Calculated properties

CH8N4O4Te (space group #2), ε_biax = +2% in the (100) plane; HSE06+D3(BJ); calculated bandgap energy: 4.49 eV
L12 Pd3Sn (space group #221), (001) plane strained biaxially by -3%, remaining dimensions unchanged; DFT (LDA); calculated bandgap energy: 0.00 eV
Bi1 Cu1 O2 (space group #11), (001) plane strained biaxially by -2.25%, remaining dimensions unchanged; PET-OMAD-S (machine-learned potential); strain energy per atom: 7.385 meV atom⁻¹; mean biaxial stress (tension positive): -3.471 GPa
Ca2 O6 Sb1 Sc1 (space group #225); DFT-HSE06; formation energy from the elements: -2.71 eV per atom
Hg1 Mg1 Se4 Sn2 (space group #74), ordered, space group Imma, 46% unlike pairs; PET-OMat-S (machine-learned potential); configurational energy (P2/m ordering taken as zero): 0.268 meV atom⁻¹
Co3 Ni2 Pd1 Pt2 (space group #47); rSCAN; calculated bandgap energy: 0.00 eV
Ag2 Bi1 Ga1 S4 (space group #121); MACE-MPA-0 (machine-learned potential); min. optical phonon freq. at Γ (imag. as negative): 37.98 cm-1
Ba3 Fe1 O9 Ta2 (space group #164); optB88-vdW; density of states N(E) averaged over approximately E_F ± 0.4 eV: 0.220 states/eV per atom; spin polarisation near the Fermi level: -100 %; largest local spin magnetic moment μ_spin: 3.610 μB